Simulation summary

Calculations on a Zn atom (bonded to 5 O at 1.94 to 2.17 Å) in non-crystalline In–Ga–Zn oxide with [In]:[Ga]:[Zn] = 1:1:2 (melt-quench model no. 1, without defects) with LAK on r²SCAN geometries (remark: such values missed their lab check; a learned potential made the glass; the sign means little, as η is near 1) yield a ⁶⁷Zn NQCC (C_Q) of -24.1 MHz.
Calculations on Si-Si scission by H2O(l) (Si model cluster: SiH2F-SiH3) (associative mechanism, in pure water, 3 extra water molecules treated explicitly) with ωB97M-V/SMD//B3LYP-D4 (remark: this method missed its lab check; the vibrations don't confirm a saddle) yield an activation free energy at 25 °C (largest rise from the reactants or any earlier minimum) of 91.8 kJ/mol and a log10 of the per-bond transition state theory rate in s⁻¹ at 25 °C in pure H2O of -3.3.
Calculations on C on As's site in zinc-blende GaAs (F-43m) (charge -1, no free-carrier scattering) with HSE06 (partly with r²SCAN force constants) + T-matrix and Boltzmann transport (remark: the same calculation in r2SCAN missed its lab check on dopants that give free carriers; the defect's scattering is probably a little low) yield a defect concentration for a 10% reduction in lattice thermal conductivity at 300 K of 2e+19 per cm³ and a defect concentration for a 50% reduction in lattice thermal conductivity at 300 K of 3.8e+20 per cm³.
With r²SCAN ΔSCF on r²SCAN+rVV10 geometries, we obtain for a surface Al atom (bonded to 5 O, and to N of the adsorbate; 1.9 Å below the adsorbate-free surface's top heavy atom) beside intact adsorbed imidazole on a-Al2O3 (7.2 OH/nm²) (surface coverage 0.90 nm⁻²) (remark: one small patch, and a learned potential made the glass; the surface is metastable, as it has a lower form) an Al 2p3/2 core-level shift with respect to the substrate line of 0.46 eV, an initial-state contribution to the Al 2p3/2 core-level shift relative to the substrate peak of 0.39 eV and a final-state contribution to the Al 2p3/2 core-level shift relative to the substrate peak of 0.07 eV.
With rev-vdW-DF2//r²SCAN+rVV10, we obtain for ZnEt2 adsorbed on hydroxylated monoclinic HfO2(001), with 7.6 bridging OH per nm² (coverage 0.95 per nm², intact) (remark: not checked against measurements) an adsorption energy, negative when adsorption is favourable of -0.80 eV.
With scalar-relativistic r²SCAN, we obtain for an isolated pair of neutral Sr and Ir atoms (lowest electronic state found) a splitting between the two lowest-energy electron configurations found (R = 2 Å) of 0.39 eV.
With r2SCAN, we obtain for Co diffusing interstitially in cubic WN (tungsten mononitride) (Pm-3m, cubic) a net atomic charge of Co from Bader analysis, lowest-energy state of 1.13 e, a local magnetic moment on Co in the most stable configuration of 0.0 Bohr magnetons, a defect-induced volume change upon relaxation, lowest-energy state of 6.8 Å³ and a nearest cobalt-nitrogen separation in the lowest-energy state of 1.97 Å.
With r²SCAN+rVV10, we obtain for Al-doped polar orthorhombic HfO2 (Pca2₁) with Al on 6.25% of cation sites and charge-compensating vacancies on 1.56% of O sites (Hf30Al2O63 SQS (one configuration), (001) film strained biaxially by +1%, collective polarization reversal, o-t-o path) (remark: the tetragonal structure is no minimum here, so the path may pass by others) a volume per cation at the transition state of 33.53 Å³ and a calculated electronic band gap (at the transition state) of 4.21 eV.
With r2SCAN, we obtain for an O atom (bonded to 4 In; 2.99 Å from the defect) (the lower in coupling of 2 such) at interstitial H (charge -1; as H on metal; nearest metals In at 1.8 Å, In at 2.1 Å, Ga at 2.9 Å, In at 3.6 Å and In at 3.7 Å) in amorphous In-Ga-Zn oxide (In:Ga:Zn = 10:1:1) (remark: such values missed their lab check; a learned potential made the glass; usually not the lowest form at this charge) a ¹⁷O C_Q of -1.19 MHz and a quadrupole asymmetry parameter η of 0.84.
With r2SCAN, we obtain for P-substituted SiGe (F-43m, 3.7% P occupancy on the Ge site, 8.7×10²⁰ cm⁻³) (neutral dopants arranged periodically in an ordered alloy, fixed undoped r2SCAN cell, without spin-orbit interaction) (remark: the same calculation in HSE06 missed its lab check) an optical effective mass of the undoped host in the rigid-band approximation at the same electron concentration of 0.377 m₀ and a ħω_p (unscreened, undoped host in the RBA, equal electron density) of 1.78 eV.
Calculations on an In atom (bonded to 6 O at 2.09 to 2.44 Å) in non-crystalline In–Ga–Zn oxide with [In]:[Ga]:[Zn] = 4:1:1 (melt-quench model no. 2, without defects) with r²SCAN with semicore states (remark: such values missed their lab check, which had only other elements; a learned potential made the glass) yield a ¹¹⁵In NQCC (C_Q) of 234 MHz.
Calculations on the reaction N-H* + Hf(NMe2)4 → N-Hf(NMe2)3* + HNMe2 (Hf(NMe2)4 = tetrakis(dimethylamido)hafnium) at a full inhibitor layer of HCOOH (bound by HCOOH + NH2* → CHO2* + NH3; 4.3 per nm²) on a-Si3N4 with 4.3 NH2/nm² and 4.3 NH/nm² (supercell area 1.16 nm², p_gas = 10 Pa) with transition-state theory on rev-vdW-DF2//r²SCAN+rVV10 (remark: not checked against measurements; an unconfirmed saddle; its edge-sharing tetrahedra may be unusually reactive; one patch of a glass that a learned potential made; the slab has a lower form; with estimated vibrations) yield an Arrhenius activation energy for reaction from the adsorbed state (250 °C) of 0.69 eV, a log10 of the rate constant from the adsorbed state in s⁻¹ at 250 °C of 6.4, a log10(k_rev/s⁻¹) at 250 °C of 8.0 and a log10 of the reaction probability at 250 °C of -7.0.
Calculations on an As-for-Ba substitution in tetragonal barium titanium oxide (P4mm, tetragonal) with DD-RSH-CAM (remark: the perfect host is probably unstable at 0 K; the carriers may be the host's own; a charge may not be stable; a further charge may be stable) yield a highest stable charge q of 3 e.
Calculations on F in place of one Si atom 5.1 Å below the Si-terminated C49-TiSi2(021) surface (axes a < c < b) with rev-vdW-DF2 (remark: the real surface would probably be partly covered by its own adatoms) yield a height h of F above the top atoms of the bare surface of -4.56 Å, an off-site displacement of F of 0.80 Å, a distance between F and the closest Si atom of 1.86 Å, a net Bader charge of F of -0.91 e and a largest shift in a host atom's position of 0.14 Å.
With r²SCAN+rVV10, we obtain for tetragonal (P42/nmc) ZrO2 with Se on 1.56% of the anion sites (stress-free, Zr32O63Se cell) (remark: the tetragonal cell is distorted, and is tetragonal only on average) a calculated density of 6.029 g/cm^3.
Calculations on a freestanding 0.49 nm thick membrane with (100) surface orientation, made of orthorhombic Ni2Si (dinickel silicide) (Pnma, orthorhombic) (12-layer slab, Ni-terminated on both sides, outermost Ni–Ni interlayer spacing 0.63 Å before relaxation, transport along [010] at 300 K) with r2SCAN (remark: not checked against measurements) yield a ballistic Landauer conductance per width of 5.22 G₀/nm, a Sharvin conductance per unit cross section GSh/A of 0.820 ×10¹⁵ S/m², a Sharvin conductance per unit area relative to the bulk value of 1.26 and a fraction of bulk conductivity at the same constant scattering time of 0.895.
Calculations on thermal ALD cycle [RhCl(CO)2]2/purge/O3/purge/H2/purge for Rh growth on Rh(111) (doses: 10 Pa for 2 s then 100 Pa for 10 s then 100 Pa for 10 s, with 5 s purges) with a mean-field microkinetic model on rev-vdW-DF2 (worse than guessing on published processes) (remark: this model missed its lab check; the model has no sink for the precursor's carbon, so any that stays limits growth; no sign that the precursor is stable; the film may be impure; by-products leave only because the model's crowding weakens their binding) yield a highest temperature of the ALD window, scanned from 50 to 400 °C of 275 °C.
Calculations on solid C2H4Cl6Si2 (SMILES Cl[Si](Cl)(Cl)CC[Si](Cl)(Cl)Cl) (molecular crystal, space group P21/c, 2 formula units per primitive cell) with rev-vdW-DF2 (remark: this method missed its lab check on differences between like compounds; this functional's sublimation energies depend on the pseudopotentials) yield a static-lattice sublimation energy of 89.4 kJ/mol, a Δ_subH at 298 K of 84.9 kJ/mol, a negative of the intermolecular contribution to the lattice energy (−U_inter) of 90.4 kJ/mol and a molecular relaxation energy (gas-phase minimum minus isolated molecule at its crystal geometry) of -1.0 kJ/mol.
With CCSD(T)//ωB97X-D3(BJ), we obtain for the gas-phase ion-pair formation e⁻ + SiMe3(OH) → SiMe2(OH)⁺ + CH3⁻ + e⁻ (remark: not checked against measurements) a thermodynamic threshold (T = 0 K) of 10.12 eV.
Calculations on the symmetric Σ13 (320) [001] tilt boundary in face-centered cubic iridium with RPBE (remark: the same calculation in r2SCAN missed its lab check) yield a specific grain boundary energy of 1.771 J m⁻².
With B3LYP-D4/C-PCM with 12 explicit outer waters, we obtain for the monocation [Ru(H2PO4)(H2O)5]⁺ in water solution (octahedral, singlet, ligand bound by 1 phosphoryl O, protonated at phosphoryl O ×2; ligand, in any protonation state: phosphate) an average Ru–O(phosphoryl) bond length of 2.139 Å, a mean Ru–O(H2O) bond length of 2.154 Å, a number of H-bonds donated by the solute to the outer waters of 9 and a number of hydrogen bonds accepted from outer-sphere water molecules of 8.
With r²SCAN on r²SCAN+rVV10 geometries, we obtain for a C atom (bonded to 3 H and N) of gaseous methylhydrazine (MeNHNH2) (isolated gas-phase molecule) a Bader charge on C in the ground state of 0.37 e and an atoms-in-molecules (AIM) charge on C with the core vacancy present and its charge counted of -0.75 e.
With transition-state theory on ωB97M-V//r²SCAN+rVV10 with a CCSD(T) cluster correction, we obtain for the reaction H* + H* → H2(g) (recombinative desorption) at the two atoms of one dimer (Si-H and C-H) on H-covered Si(001)-2×1 (2.36 nm² cell) (remark: r2SCAN+rVV10 missed its lab check on barriers) a common logarithm of the reaction rate constant over the barrier (s⁻¹) at T = 400 °C of -10.2, a common logarithm of the reaction rate constant over the barrier (s⁻¹) at T = 600 °C of -4.7, a common logarithm of the reaction rate constant over the barrier (s⁻¹) at T = 800 °C of -1.3 and a common logarithm of the reaction rate constant over the barrier (s⁻¹) at T = 1000 °C of 1.1.
Calculations on the ligand transfer F* + SiCl4 → Cl* + SiFCl3, which hands Cl to a top Ga atom (originally bonded to 5 F) on GaF3(01-12) at its fivefold site (2.01 nm² cell) with HSE06-D3(BJ)//r²SCAN+rVV10 (remark: r2SCAN+rVV10 missed its lab check on barriers) yield an activation barrier relative to the adsorbed state of 0.36 eV, a saddle-point energy relative to the separated reactants of -0.27 eV, a reverse activation barrier relative to the adsorbed products of 0.65 eV and an overall activation energy with desorption included, taken as the largest climb from any state to a later one of 0.39 eV.
Calculations on the OH⁺ + TiF2(OH) + 2e⁻ fragmentation channel of gas-phase TiF2(OH)2 under electron impact with B2GP-PLYP-D3(BJ)//ωB97X-D3(BJ) (remark: not checked against measurements) yield a thermodynamic threshold (T = 0 K) of 17.49 eV.
Calculations on the H-loss channel forming SnH2Br⁻ in DEA to gaseous SnH3Br with r²SCAN-D4//ωB97X-D3(BJ) (remark: not checked against measurements) yield a thermodynamic threshold (T = 0 K) of 0.46 eV.
With harmonic transition-state theory on rev-vdW-DF2, we obtain for the surface reaction Mo(NH2)(CO)2(ads) → Mo(NH)(CO)2(ads) + H(ads) on the Mo/N-terminated (001) plane of β-Mo2N (remark: this method missed its lab check on barriers; the surface itself rearranges) a log10 of the forward rate constant in s⁻¹ at 200 °C of -5.6, a log10 of the forward rate constant in s⁻¹ at 300 °C of -2.4 and a log10 of the forward rate constant in s⁻¹ at 400 °C of -0.1.
With B2GP-PLYP-D3(BJ)//ωB97X-D3(BJ), we obtain for gaseous Si(NMe2)3 (name: tris(dimethylamido)silicon) (remark: not checked against measurements) a vertical ionisation energy (VIE) of 6.00 eV, an IE_ad of 4.80 eV, an EA_vert of -0.02 eV, an EA (adiabatic) of 0.93 eV and a vertical detachment energy of the anion of 1.71 eV.
Calculations on the reaction Si-N + CH3OH → Si-OCH3 + H-N of one molecule with one Si-N bond in a-SiN:H with 20 at.% H (Si44N62H26 model) (at one 1.79 Å bond picked for a low transition state and for a low product, with the attacked Si bonded to 1 H and 3 N, and the leaving N to 1 H and 2 Si at angles of 109° and 136° to the bond) with r²SCAN+rVV10 (remark: this method missed its lab check on reaction energies; the glass is a bond-switching model; the molecule falls apart with next to no barrier; includes a lasting rearrangement of the glass) yield an E(product) − E(empty glass) − E(free molecule) of -1.31 eV.
Calculations on CHCHCCO adsorbed on Cu(111) with r²SCAN+rVV10//rev-vdW-DF2 (remark: the same calculation in rev-vdW-DF2 missed its lab check) yield a formation energy (gas-phase references: CH4, H2O, H2) of 6.98 eV.
Calculations on Al on Si's site next to In on Si's site in diamond cubic Si (Fd-3m) (in its lowest form at each charge) with HSE06 yield a minimum principal component of the elastic dipole tensor for q = 0 (positive = expansive) of 1.3 eV, an intermediate eigenvalue of the elastic dipole tensor in charge state 0 (positive for lattice expansion) of 15.4 eV and a P1 in the 0 charge state (elastic dipole principal values ordered P1 ≥ P2 ≥ P3, positive for dilatation of the crystal) of 15.4 eV.
With harmonic transition-state theory on r²SCAN+rVV10//rev-vdW-DF2, we obtain for splitting of chemisorbed HCO into adsorbed CH and an oxygen adatom on Si-terminated NiSi2(111) (remark: the same calculation in rev-vdW-DF2 missed its lab check on barriers) a log10 of the forward rate constant in s⁻¹ at 200 °C of -1.3, a log10 of the forward rate constant in s⁻¹ at 300 °C of 1.3, a log10 of the forward rate constant in s⁻¹ at 400 °C of 3.1 and a 300 °C reverse rate constant per site at unit coverages, log10(k/s⁻¹) of 2.1.